Computed values

optB88-vdW run on WNbSe3Te (space group P3m1), neutral W vacancy, 24-atom cell, from the pure elements finished: defect formation energy = 2.63 eV
LDA run on GeSi2 (space group P3m1), neutral Si vacancy (site 8 of 8), 36-atom cell, Ge-rich finished: defect formation energy = 3.28 eV
GGA-PBEsol run on Ge3N4 (space group P31c), neutral Ge vacancy (site 2 of 2), 28-atom cell, N-rich finished: defect formation energy = 9.01 eV
GGA-PBE run on GeSi4 (space group No. 166), neutral silicon vacancy (site 2 of 4), 30-site supercell, μ_Ge at the Ge-rich limit finished: defect formation energy = 3.54 eV
LDA run on WO3 (space group No. 129), neutral oxygen vacancy (next to 1 W), 32-site supercell, μ_O at the O-rich limit (remark: doubtful: it includes the strain energy of another functional's geometry) finished: defect formation energy = 4.31 eV
GGA-PBE run on wurtzite InAs, neutral oxygen interstitial, 36-site supercell, μ_As at the As-rich limit (remark: doubtful: it includes the strain energy of another functional's geometry) finished: defect formation energy = -0.41 eV
GGA-PBEsol run on Cu2ZnSnS4 (space group I-4), neutral Cu vacancy (site 2 of 2), 32-atom cell, from the pure elements finished: defect formation energy = 0.85 eV
MACE-MPA-0 (machine-learned potential) run on willemite-II Si3N4, neutral interstitial nitrogen, 28-site supercell, μ_N at the N-rich limit finished: defect formation energy = 4.59 eV
MACE-MPA-0 (machine-learned potential) run on SnGe6Si (space group No. 156), neutral interstitial germanium, 32-atom simulation cell, with respect to the elemental phases finished: defect formation energy = 2.19 eV
PET-OMat-S+D3(BJ) (machine-learned potential) run on Li2Sr2CTe (space group Pmn21), neutral Li vacancy (11-fold site), 24-atom cell, from the pure elements finished: defect formation energy = 1.20 eV
GGA-PBE run on Si7Ge6Sn (space group No. 8), neutral silicon vacancy (site 7 of 7), 42-atom simulation cell, with respect to the elemental phases finished: defect formation energy = 2.40 eV
rev-vdW-DF2 run on MoCrTe4 (space group No. 187), neutral chromium vacancy, 24-atom simulation cell, with respect to the elemental phases finished: defect formation energy = 0.94 eV
PET-OMAD-S (machine-learned potential) run on Cd2SeTe (space group No. 115), neutral selenium vacancy, 32-atom simulation cell, with respect to the elemental phases finished: defect formation energy = 2.67 eV
GGA-PBEsol run on Zr (space group Fm-3m), neutral Zr interstitial, 27-atom cell, from the pure elements finished: defect formation energy = 4.15 eV
PET-OMAD-S+D3(BJ) (machine-learned potential) run on InGa2As3 (space group No. 156), neutral copper interstitial, 24-atom simulation cell, with respect to the elemental phases finished: defect formation energy = 1.16 eV
optB88-vdW run on NiSi2 (space group No. 225), neutral interstitial silicon, 24-site supercell, μ_Si at the Si-rich limit (remark: doubtful: it includes the strain energy of another functional's geometry) finished: defect formation energy = 5.59 eV